DFT (PBE) gives Nb2AsP(010) surface (space group Imm2) (film thickness 5.1 Å) a mean nearest-neighbour (NN) spacing of 2.518 Å, a film thickness measured between the outermost atomic centers of 3.420 Å and a shortest interatomic distance of 2.460 Å.

DFT (PBEsol) gives a (110) slab of tetrataenite (NiFe) (film thickness 7.0 Å) a mean nearest-neighbour (NN) spacing of 2.429 Å, a film thickness measured between the outermost atomic centers of 5.205 Å and a shortest interatomic distance of 2.420 Å.

DFT (PBEsol) gives W4Mo(0001) surface (space group R-3m) (film thickness 9.1 Å) a mean nearest-neighbour (NN) spacing of 2.574 Å, a film thickness measured between the outermost atomic centers of 7.665 Å and a shortest interatomic distance of 2.483 Å.

DFT (PBEsol) predicts that the (10-10) surface of Li2ZrF6 (space group P-31m) (4.3 Å film) has a mean nearest-neighbour (NN) spacing of 1.939 Å, a film thickness measured between the outermost atomic centers of 2.828 Å and a shortest interatomic distance of 1.896 Å.

DFT (PBE) gives a (111) slab of diiridium phosphide (Ir2P) (space group Fm-3m) (film thickness 9.7 Å) a mean nearest-neighbour (NN) spacing of 2.395 Å, a film thickness measured between the outermost atomic centers of 7.862 Å and a shortest interatomic distance of 2.387 Å.

DFT (PBE) predicts that the (11-20) surface of GaBSb2 (space group R3m) (4.1 Å film) has a mean nearest-neighbour (NN) spacing of 2.320 Å, a film thickness measured between the outermost atomic centers of 2.978 Å and a shortest interatomic distance of 2.197 Å.

PBE+D3(BJ) gives a 2D sheet of HfTiTe10 (space group Amm2) (N = 2 layers) a mean nearest-neighbour (NN) spacing of 2.862 Å, a thickness excluding van der Waals radii of 12.10 Å and a mean layer spacing of 7.077 Å.

DFT (PBE) predicts that ZrTi4N5(001) surface (space group Immm) (film thickness 7.6 Å) has a mean nearest-neighbour (NN) spacing of 2.030 Å, a film thickness measured between the outermost atomic centers of 6.066 Å and a shortest interatomic distance of 1.980 Å.

DFT (PBEsol) gives a (100)-oriented slab of NaAlSi (~8 Å thick, outermost Al replaced by Mg) a mean nearest-neighbour (NN) spacing of 2.710 Å, a thickness excluding van der Waals radii of 6.647 Å and a distance from a substituted site to the nearest host atom in the film of 2.598 Å.

DFT (PBE) gives the (110) surface of ScTaGe4 (space group F222) (4.5 Å film) a mean nearest-neighbour (NN) spacing of 2.574 Å, a film thickness measured between the outermost atomic centers of 3.189 Å and a shortest interatomic distance of 2.557 Å.

PBE+D3(BJ) gives a 2D sheet of orthorhombic tungsten ditelluride (1-layer) a mean nearest-neighbour (NN) spacing of 2.743 Å, a thickness excluding van der Waals radii of 4.189 Å, a lattice parameter along the a axis of 3.441 Å and a unit-cell parameter b of 6.256 Å.

PBE+D3(BJ) predicts that a sheet of Cu2WS2Se2 (space group Fmm2) (2 layers) has a mean nearest-neighbour (NN) spacing of 2.298 Å, a thickness excluding van der Waals radii of 7.862 Å and a mean layer spacing of 5.123 Å.

DFT (PBEsol) predicts that D023 zirconium trialuminide(100) surface (film thickness 10.0 Å) has a mean nearest-neighbour (NN) spacing of 2.816 Å, a film thickness measured between the outermost atomic centers of 8.324 Å and a shortest interatomic distance of 2.783 Å.

PBE+D3(BJ) gives a sheet of Bi2SbAsSeTe5 (space group Pm) (2 layers) a mean nearest-neighbour (NN) spacing of 2.948 Å, a thickness excluding van der Waals radii of 17.34 Å and a mean layer spacing of 9.907 Å.

r2SCAN meta-GGA predicts that the (001) surface of LiNbO3 (space group C2/c) (9.8 Å film) has a mean nearest-neighbour (NN) spacing of 1.857 Å, a film thickness measured between the outermost atomic centers of 11.14 Å and a shortest interatomic distance of 1.745 Å.

DFT (PBEsol) gives a 2D sheet of GeWTe3 a mean nearest-neighbour (NN) spacing of 2.560 Å, a thickness excluding van der Waals radii of 3.579 Å, a lattice parameter along the a axis of 6.713 Å and an average distance from W to its 6 nearest neighbors of 2.783 Å.

r2SCAN meta-GGA gives MgCdS2(11-20) surface (space group R3m) (film thickness 8.1 Å) a mean nearest-neighbour (NN) spacing of 2.418 Å, a film thickness measured between the outermost atomic centers of 6.615 Å and a shortest interatomic distance of 2.368 Å.

DFT (PBE) gives Sn2SSe(100) surface (space group Pmn2_1) (film thickness 8.2 Å) a mean nearest-neighbour (NN) spacing of 2.632 Å, a film thickness measured between the outermost atomic centers of 6.417 Å and a shortest interatomic distance of 2.513 Å.

DFT (PBEsol) predicts that a (110) film of ZnSe (about 8 Å thick, with Te for the outermost Se) has a mean nearest-neighbour (NN) spacing of 2.433 Å, a thickness excluding van der Waals radii of 6.896 Å and a distance from a substituted site to the nearest host atom in the film of 2.534 Å.

PBE+D3(BJ) gives a 2D sheet of HfPtS4 (space group P2/m) (1-layer) a mean nearest-neighbour (NN) spacing of 2.447 Å, a thickness excluding van der Waals radii of 2.977 Å, a lattice parameter along the a axis of 3.584 Å and a unit-cell parameter b of 5.898 Å.

PBE+D3(BJ) predicts that a sheet of Sb2Te3 (space group Pnma) (2 layers) has a mean nearest-neighbour (NN) spacing of 2.903 Å, a thickness excluding van der Waals radii of 12.78 Å and a mean layer spacing of 6.785 Å.

DFT (PBE) predicts that Zn2SSe(11-20) surface (space group R3m) (film thickness 5.9 Å) has a mean nearest-neighbour (NN) spacing of 2.336 Å, a film thickness measured between the outermost atomic centers of 4.376 Å and a shortest interatomic distance of 2.278 Å.

DFT (PBE) gives a (100) slab of copper indium diselenide (CuInSe2) (space group Pmn2_1) (film thickness 8.3 Å) a mean nearest-neighbour (NN) spacing of 2.456 Å, a film thickness measured between the outermost atomic centers of 6.779 Å and a shortest interatomic distance of 2.370 Å.

DFT (PBE) gives rock-salt tin telluride(001) surface (film thickness 9.6 Å) a mean nearest-neighbour (NN) spacing of 3.099 Å, a film thickness measured between the outermost atomic centers of 6.295 Å and a shortest interatomic distance of 3.051 Å.

r2SCAN meta-GGA predicts that YIn2GaN4(010) surface (space group Cm) (film thickness 8.9 Å) has a mean nearest-neighbour (NN) spacing of 2.027 Å, a film thickness measured between the outermost atomic centers of 7.529 Å and a shortest interatomic distance of 1.844 Å.

r2SCAN meta-GGA predicts that a (001) slab of palladium diarsenide (PdAs2) (space group Pa-3) (film thickness 9.0 Å) has a mean nearest-neighbour (NN) spacing of 2.445 Å, a film thickness measured between the outermost atomic centers of 7.184 Å and a shortest interatomic distance of 2.426 Å.

DFT (PBEsol) predicts that ZrNiSi2(100) surface (space group Pmn2_1) (film thickness 9.6 Å) has a mean nearest-neighbour (NN) spacing of 2.416 Å, a film thickness measured between the outermost atomic centers of 7.966 Å and a shortest interatomic distance of 2.275 Å.

r2SCAN meta-GGA predicts that In3Al2P2As3(11-20) surface (space group R3m) (film thickness 8.3 Å) has a mean nearest-neighbour (NN) spacing of 2.452 Å, a film thickness measured between the outermost atomic centers of 7.156 Å and a shortest interatomic distance of 2.314 Å.

DFT (PBEsol) predicts that Ru2GeSi(001) surface (space group P2_1) (film thickness 9.5 Å) has a mean nearest-neighbour (NN) spacing of 2.394 Å, a film thickness measured between the outermost atomic centers of 8.600 Å and a shortest interatomic distance of 2.315 Å.

DFT (PBEsol) gives Ta2NbC3(110) surface (space group I4/mmm) (film thickness 8.9 Å) a mean nearest-neighbour (NN) spacing of 2.123 Å, a film thickness measured between the outermost atomic centers of 6.801 Å and a shortest interatomic distance of 2.036 Å.

DFT (PBE) predicts that Hf2CN(010) surface (space group Pmmn) (film thickness 9.2 Å) has a mean nearest-neighbour (NN) spacing of 2.210 Å, a film thickness measured between the outermost atomic centers of 6.955 Å and a shortest interatomic distance of 2.110 Å.

DFT (PBEsol) predicts that a (100) slab of tin antimonide (SnSb) (space group I-4m2) (film thickness 11.9 Å) has a mean nearest-neighbour (NN) spacing of 2.934 Å, a film thickness measured between the outermost atomic centers of 9.500 Å and a shortest interatomic distance of 2.915 Å.